DFT results

compound	symmetry	system	experiment	functional	remark	surface energy [J m-2]
(11-20)-oriented ScAlN$_2$ surface	P3m1	d$_{slab}$ = 6.7 Å	-	DFT-PBEsol	doubtful: it includes the strain energy of another functional's geometry	1.56
(010)-oriented ScInN$_2$ surface	C2/m	d$_{slab}$ = 8.2 Å	-	vdW-DF2	doubtful: it includes the strain energy of another functional's geometry	1.81
(100)-oriented TiWNi$_4$ surface	C2/m	d$_{slab}$ = 15.4 Å	-	PET-OMat-S (machine-learned potential)	-	2.44
HfZrN2	P4/mmm	(110) surface, 6.8 Å film	-	PET-OMat-S (machine-learned potential)	-	1.13
(11-20)-oriented AuAgAl surface	R3m	d$_{slab}$ = 7.4 Å	-	DFT-PBE	doubtful: it includes the strain energy of another functional's geometry	0.84
(001)-oriented TiGe$_2$O$_6$ surface	C2	d$_{slab}$ = 17.6 Å	-	DFT-PBEsol	doubtful: it includes the strain energy of another functional's geometry	0.39
Fe2CoNi	P4/mmm	(110) surface, 8.2 Å film	-	DFT-PBE	-	1.91
(100)-oriented Hf$_3$NbN$_4$ surface	C2/m	d$_{slab}$ = 10.4 Å	-	DFT-PBE	-	2.54
(001)-oriented Ruddlesden-Popper Ba$_2$ZrO$_4$ surface	-	d$_{slab}$ = 20.2 Å	-	DFT-PBEsol	-	0.57
MoGeSi	I4mm	(110) surface, 11.5 Å film	-	DFT-PBEsol	-	2.19
(110)-oriented TaZrCN surface	P4/mmm	d$_{slab}$ = 6.7 Å	-	DFT-PBEsol	-	1.74
(111)-oriented fcc indium surface	-	d$_{slab}$ = 8.3 Å	In (I4/mmm): mean surface energy 0.63 J/m² (generally measured just below melting point)	DFT-PBE	-	0.30